DFT results

We ran DFT-PBEsol on MgYZr2C (P4/mmm) (remark: without LO-TO splitting) and found that its highest optical phonon frequency at Γ is 516 cm⁻¹.

We ran DFT-PBEsol on Rb2LiInF6 (Fm-3m) (remark: without LO-TO splitting) and found that its highest optical phonon frequency at Γ is 484 cm⁻¹.

We ran DFT-PBEsol on rhombohedral Ag3AuS2 (R32) (remark: without LO-TO splitting) and found that its highest optical phonon frequency at Γ is 346 cm⁻¹.

We ran DFT-r2SCAN on tetragonal AlInNi2Pt2Ti2 (P-4m2) (under uniaxial strain of +1% in the [001] direction, other dimensions fixed) (remark: without LO-TO splitting) and found that its highest optical phonon frequency at Γ is 323 cm⁻¹.

We ran AM05 on monoclinic Br2CaH4Se2 (C2/m) (remark: without LO-TO splitting) and found that its highest optical phonon frequency at Γ is 2246 cm⁻¹.

We ran DFT-PBEsol on monoclinic Ga2O3 (+2.4% biaxial (100) strain at constant perpendicular cell length) (remark: without LO-TO splitting) and found that its highest optical phonon frequency at Γ is 689 cm⁻¹. In experiments on unstrained Ga2O3 (β, C2/m), the highest zone-centre phonon is 766.7 cm⁻¹ (298 K, Ag(10), highest Raman-active mode).

When orthorhombic As3In4N (Amm2) is calculated with DFT-PBEsol (remark: without LO-TO splitting), the highest optical phonon frequency at Γ is 435 cm⁻¹.

When triclinic Bi4O7 (P-1) (biaxially strained by -2% in the (001) plane) is calculated with DFT-r2SCAN (remark: without LO-TO splitting), the highest optical phonon frequency at Γ is 656 cm⁻¹.

When cubic CCa2 (Fm-3m) is calculated with DFT (LDA) (remark: without LO-TO splitting), the highest optical phonon frequency at Γ is 241 cm⁻¹.

When orthorhombic Ge2Si5Sn (Pmm2) is calculated with MACE-MPA-0 (machine-learned potential) (remark: without LO-TO splitting), the highest optical phonon frequency at Γ is 395 cm⁻¹.

We ran MACE-MPA-0 (machine-learned potential) on monoclinic Al3C2NTi6 (Cm) (remark: without LO-TO splitting) and found that its highest optical phonon frequency at Γ is 635 cm⁻¹.

When Hf2Sn3S10 (P-3m1) (+3.6% shear strain between [11-20] and [0001]) is calculated with r²SCAN+D3(BJ) (remark: without LO-TO splitting), the highest optical phonon frequency at Γ is 366 cm⁻¹.